{"compound": "rhombohedral Sb2F3", "space_group": "R3, no. 146", "method": "HSE06", "calculated band-gap energy [eV]": 2.9}
{"compound": "rhombohedral Rb15Ga(BF4)Br12Cl3", "space_group": "R3m, no. 160", "method": "r2SCAN+rVV10", "cell volume per atom [Å³/atom]": 35}